Calculated properties

DFT-HSE06 predicts that MgCdSi₂P₄ (I4̄) (-2.4% biaxial strain in the (001) plane) has an ε_zz (z normal to the (001) plane) of 3.036 %.
r²SCAN+rVV10 predicts that BaCuO₂ (Cmmm) has a volume per atom of 15 Å^3/atom.
DFT-r2SCAN predicts that Li₃ClI₂ (Imm2) (+1.5% biaxial strain in the (001) plane, other dimensions held) has a lowest ω_opt(Γ) (< 0 if imaginary) of 46.76 cm-1, a mean clamped-ion dielectric constant of 2.855 and a static refractive index n(0) averaged over directions of 1.690.
DFT-HSE06 gives Ac2YTl3Te6 (C2/m) (-1% biaxial strain in the (010) plane) a volume per atom of 38 Å^3/atom.
MACE-MPA-0 (machine-learned potential) gives KCu₃O₂ (P3̄m1) an E_f of -0.8 eV/atom.
DFT-HSE06 predicts that TaCu₃ (Pm3̄m) has a volume per atom of 14 Å^3/atom.
DFT-HSE06 predicts that MnGaGe (P4/nmm) (-2.4% uniaxial strain along [100], other dimensions held) has a calculated bandgap energy of 0.0 eV.
DFT-HSE06 predicts that YRh2Ga2 (Fmmm) has a calculated bandgap energy of 0.0 eV.